Compound; System; Functional; Remark; Result
Cl-covered Ge(110); neutral S atom on Ge's site, 1.36 nm² surface cell; r2SCAN+rVV10; "this method missed its lab check; includes the strain of a crowded layer"; "segregation energy from the sixth atomic layer to the top atomic layer, negative if favourable -0.67 eV; E(layer 3) − E(layer 6) -0.40 eV; surface segregation energy, layer 6 to layer 1, with the Cl on the top-layer site desorbed as ½ Cl2 (negative if favorable) -0.30 eV"
clean AlN(10-10); neutral Sb atom on N's site, 1.23 nm² cell; ωB97M-V//r2SCAN+rVV10; "r2SCAN+rVV10 missed its lab check; includes a rearrangement of the surface"; "segregation energy from the sixth atomic layer to the top atomic layer, negative if favourable -6.78 eV; segregation energy from the 6th to the 2nd atomic layer, negative if favorable -4.42 eV; E(layer 3) − E(layer 6) -0.84 eV; E_seg, 6th → 4th layer (negative if favorable) -0.23 eV"
InAs(110) clean surface; neutral Te atom on As's site, 1.57 nm² surface cell; RPBE//r2SCAN+rVV10; "r2SCAN+rVV10 missed its lab check; may include the trapping of the dopant's carrier"; "segregation energy from the sixth atomic layer to the top atomic layer, negative if favourable -0.55 eV; segregation energy from the 6th to the 2nd atomic layer, negative if favorable -0.09 eV; E(layer 3) − E(layer 6) -0.04 eV; E_seg, 6th → 4th layer (negative if favorable) 0.11 eV"
clean AlAs(110); neutral N atom on As's site, 1.36 nm² cell; rev-vdW-DF2//r2SCAN+rVV10; r2SCAN+rVV10 missed its lab check; "segregation energy from the sixth atomic layer to the top atomic layer, negative if favourable -0.35 eV; segregation energy from the 6th to the 2nd atomic layer, negative if favorable -0.34 eV; E(layer 3) − E(layer 6) 0.10 eV; E_seg, 6th → 4th layer (negative if favorable) -0.05 eV"
InP(110) clean surface; neutral Sb atom on P's site, 1.47 nm² surface cell; RPBE//r2SCAN+rVV10; r2SCAN+rVV10 missed its lab check; "segregation energy from the sixth atomic layer to the top atomic layer, negative if favourable -0.73 eV; segregation energy from the 6th to the 2nd atomic layer, negative if favorable -0.10 eV; E(layer 3) − E(layer 6) -0.13 eV; E_seg, 6th → 4th layer (negative if favorable) -0.01 eV"
AlN(10-10) clean surface; neutral B atom on Al's site, 1.23 nm² surface cell; rev-vdW-DF2//r2SCAN+rVV10; r2SCAN+rVV10 missed its lab check; "segregation energy from the sixth atomic layer to the top atomic layer, negative if favourable -2.11 eV; segregation energy from the 6th to the 2nd atomic layer, negative if favorable -0.53 eV; E(layer 3) − E(layer 6) -0.11 eV; E_seg, 6th → 4th layer (negative if favorable) -0.11 eV"
Cl-covered Si(110); neutral Pb atom on Si's site, 1.25 nm² surface cell; RPBE//r2SCAN+rVV10; "r2SCAN+rVV10 missed its lab check; includes the strain of a crowded layer"; "segregation energy from the sixth atomic layer to the top atomic layer, negative if favourable 0.17 eV; segregation energy from the 6th to the 2nd atomic layer, negative if favorable -0.10 eV; E(layer 3) − E(layer 6) -0.06 eV; E_seg, 6th → 4th layer (negative if favorable) -0.04 eV"
Cl-covered Ge(110); neutral Se atom on Ge's site, 1.36 nm² cell; r2SCAN+rVV10; "this method missed its lab check; includes the strain of a crowded layer"; "segregation energy from the sixth atomic layer to the top atomic layer, negative if favourable -0.90 eV; E_seg, 6th → 4th layer (negative if favorable) -0.09 eV; surface segregation energy, layer 6 to layer 1, with the Cl on the top-layer site desorbed as ½ Cl2 (negative if favorable) -0.12 eV"